First-principles data

CaAg2 (P6/mmm) was studied in DFT (r2SCAN), where its average Bader volume of Ca equals 14.8 Å^3 and its average Bader volume of Ag equals 27.6 Å^3.